Computed values

formula, system, method, remark, "calculated electron-induced band gap change in the pristine host (jellium model, equal carrier density) [eV]"
"Sn-doped InSb (F-43m, 4.5×10²⁰ cm⁻³, 3.12% of In sites substituted)", "neutral dopant repeated periodically, cell clamped at the dopant-free r2SCAN+rVV10 lattice, SO coupling ignored", LAK on r2SCAN geometries, the same calculation in HSE06 missed its lab check, -0.005